DFT results

harmonic transition-state theory on rev-vdW-DF2 run on conversion of adsorbed 1,3-cyclohexadiene into cyclo[CH₂CHCHCHCHCH]* and H* on Mo(110) precovered with 3.6 N(CH₃)₂/nm², 1.12 nm² cell, chd: 1,3-cyclohexadiene (remark: this method missed its lab check on clean surfaces' barriers; the layer rearranges into a higher form than its reference, and a lower one may exist; may be too fast, as any rise to the separated fragments isn't counted) finished: base-10 logarithm of the forward reaction rate constant in s⁻¹ at 200 °C = 11.8, base-10 logarithm of the forward reaction rate constant in s⁻¹ at 300 °C = 12.0, base-10 logarithm of the forward reaction rate constant in s⁻¹ at 400 °C = 12.2
r2SCAN ΔSCF on r2SCAN+rVV10 geometries run on clean GaN(101̄0) surface, Cl atom (bonded to Ti, and to Ga of the surface; one of 4 alike) of intact adsorbed TiCl4, coverage 1.01 per nm² (remark: not checked against measurements; partly dissociated, with a bond stretched by over 18%) finished: chemical shift ΔEb of the chlorine 2p3/2 binding energy relative to chlorine bonded to titanium in TiCl₄ vapour = -2.19 eV, Cl 2p3/2 CLS in the initial-state approximation, relative to Cl bonded to Ti in isolated TiCl₄ molecules = -0.69 eV, electronic relaxation part of the chlorine 2p3/2 XPS shift, referenced to Cl attached to Ti in TiCl₄ vapour = -1.50 eV
r2SCAN+rVV10 run on wurtzite-structure ZnO with 16.7% of its cation sites occupied by Mn, stress-free, one quasi-random Zn40Mn8O48 cell, uniform polarization reversal through the layered hexagonal structure (remark: an electronic state is unsure) finished: volume per cation site at the transition state = 22.84 Å³, axial ratio c/a of the saddle-point configuration = 1.293
transition-state theory on PBE0-D3(BJ) on r2SCAN+rVV10 geometries run on non-crystalline SnO₂, one Ne atom (remark: not checked against measurements; a learned potential made the glass; uncertain by an order of magnitude or more; a real film may be far more permeable) finished: 5-cell median of log₁₀ permeability at 25 °C in the dilute limit, with permeability in mol·m/(m²·s·Pa) = -62.5, 5-cell median of log₁₀ permeability at 200 °C in the dilute limit, with permeability in mol·m/(m²·s·Pa) = -44.6, 5-cell median of log₁₀ permeability at 400 °C in the dilute limit, with permeability in mol·m/(m²·s·Pa) = -35.6